Simulation summary

At the ωB97M-V//ωB97X-D3(BJ) level, gaseous V(NCO)4 (name: tetrakis(isocyanato)vanadium) shows a ΔE_relax (cation, neutral geometry → cation geometry) of -0.52 eV and an anion energy change on optimisation from the neutral molecule's geometry of -0.64 eV.
At the r2SCAN+rVV10 level, a surface Co atom (bonded to 7 Si, and to Si of the adsorbate; 0.5 Å below the adsorbate-free surface's top heavy atom) beside intact adsorbed SiH3 on adsorbate-free CoSi2(111) cut to expose an intact Si-Co-Si sandwich layer (coverage = 0.91/nm2) shows a minimum Co–Si bond length of 2.27 Å, a maximum bond distance r_max(Co–Si) of 2.41 Å and a distance from surface Co to the bonded Si atom of the adsorbate of 2.22 Å.
At the rev-vdW-DF2 level, dissociation of adsorbed AlI3 into AlI2* and I* on Al-terminated Ni2Al3(10-11) (remark: this method puts whole depositions too far uphill) shows an energy of reaction with all species adsorbed separately of -0.09 eV.
According to transition-state theory on r2SCAN+rVV10, an adsorbed Pt monomer on fully H-capped Si(111) (one H per topmost Si) (remark: this method missed its lab check on barriers; it lies within the top layers, so is no ordinary adatom; the saddle lies beneath the surface) has a hop frequency per pathway in the easiest direction at 25 °C of 30000 s⁻¹, a hop frequency per pathway in the easiest direction at 100 °C of 1.2e+06 s⁻¹, a hop frequency per pathway in the easiest direction at 250 °C of 8.4e+07 s⁻¹ and a hop frequency per pathway in the easiest direction at 400 °C of 8.7e+08 s⁻¹.
According to r2SCAN+rVV10, the band of the scissor of NH2 bonded to Si (4 modes per cell) at the reacting site before the step N-H* + Hf(NMe2)4 → N-Hf(NMe2)3* + HNMe2 on β-Si3N4(10-10) with surface densities of 4.5 nm⁻² for NH2 and 4.5 nm⁻² for NH (cell area 1.3 nm²) (remark: not checked against measurements) has an I_IR per cell (E ⊥ surface) of 85 km/mol.
According to r2SCAN+rVV10 on rescaled r2SCAN geometries, the V_Ti–Br complex in AlTi (No. 123) (4 Ti and 8 Al around the Br atom, energy to form the vacancy counted, Br2 gas as the Br source, removed Ti placed in a pure Ti reservoir) (remark: not checked against measurements; run without spin, though r2SCAN would give the crystal moments) has a heat of solution without zero-point correction of 2.11 eV and a solution energy including r2SCAN zero-point energy of 2.13 eV.
At the r²SCAN level, the C-Y pair (C(O)–Y(Hf)) in ordered Hf0.5Zr0.5O2 (No. 7) (ordered phase of the alloy, minimum-energy defect configuration at each q) (remark: the pair may not be bound; not checked against measurements) shows a relaxation volume (charge state -2, electron reservoir at the VBM) of 13.9 Å3 and a V_rel (q = -2, E_F = CBM) of 9.7 Å3.
At the r²SCAN level, an O atom (bonded to 1 In and 3 Zn; 3.92 Å from the defect) at an O vacancy holding two H (charge +2; as one H on metal and a hydroxyl; the missing O was bonded to 3 In and 1 Zn; nearest metals Zn at 1.8 Å, In at 2.2 Å, In at 2.3 Å, In at 2.8 Å and In at 3.0 Å) in amorphous In-Zn oxide (In:Zn = 1:1) (remark: such values missed their lab check; a learned potential made the glass) shows an electric quadrupole coupling constant C_Q of the O-17 nucleus of -2.85 MHz and a quadrupole asymmetry parameter η of 0.45.
According to RPBE on r2SCAN geometries, vacancy-mediated migration of Be in Al2Pt (No. 225) (Al-substitutional, in a pair with V_Al, rich limits at Δμ_i = 0 or zero vacancy formation energy, whichever is reached first, without other compounds) (remark: the same calculation in r2SCAN missed its lab check; diffusion in real samples may be far faster) has a Q with thermal equilibrium vacancies (Pt-rich limit) of 1.62 eV and a Q with thermal equilibrium vacancies (Al-rich limit) of 2.94 eV.
According to GGA-PBEsol, CdSe (No. 216) (under (111)[11-2] shear, all other stress components relaxed) (remark: not checked against measurements; another distortion may set in much earlier) has a γ_eng at τ_peak of 43.8 %.
According to ωB97M-V/C-PCM//B3LYP-D4, Si–Si bond cleavage in the silicon cluster model SiH3-SiH3 by HF2⁻ in aqueous solution (A-type (associative) path, +1 explicit H2O, 1 M etchant) (remark: this method missed its lab check; in ωB97M-V/SMD it lies below a neighboring minimum, so is no barrier from that side; the vibrations don't confirm a saddle; with so few waters the separated reactants lie too high, so the etchant seems too reactive) has a Gibbs free energy of the first transition state (Si-F bond formation) relative to the separated reactants at 25 °C of 58.9 kJ mol⁻¹.
At the optB88-vdW//rev-vdW-DF2 level, the reaction Ni(EtCp)2* → Ni(EtCp)* + (EtCp)* on Al/Ni-terminated NiAl(110) precovered with 7.3 CH3 per nm² (surface cell area 1.64 nm²) (remark: the same calculation in rev-vdW-DF2 missed its lab check on clean surfaces' barriers; the barrier may be too high, as the path starts above the reactants' lowest state; a lower path, on which other bonds change too, may exist; the clean surface's value is doubtful) shows a ΔΔE_TS (covered − clean, each vs. gas phase) of 2.01 eV.